First-principles data

* CuSn$_{2}$ZnO$_{4}$ [P4mm, tetragonal]: r²SCAN+D3(BJ) calculated band-gap energy 0.0 eV
* TaV$_{2}$MoSe$_{6}$ [R3, rhombohedral], +1.5% biaxial strain parallel to (0001): PBE (remark: doubtful) DOS near E$_{F}$ (about ±0.2 eV) 0.467 states/eV per atom, max. atomic spin moment m$_{s}$ 1.936 μ_B, strain energy per atom 1.889 meV per atom, mean in-plane stress (negative in compression) 1.040 GPa
* VWSi$_{4}$ [Cmmm, orthorhombic]: r²SCAN+rVV10 (remark: doubtful: it includes the strain energy of another functional's geometry) formation energy from the elements -0.4 eV atom⁻¹
* Cd$_{5}$SSe$_{2}$Te$_{2}$ [R3m, rhombohedral]: Stillinger-Weber (force field) modulus of rigidity (Hill average) 25.84 GPa, polycrystalline Young's modulus (Hill) 65.87 GPa, stiffness matrix element C11 83.16 GPa, stiffness matrix element C12 30.99 GPa, stiffness matrix element C13 29.54 GPa, stiffness matrix element C33 92.33 GPa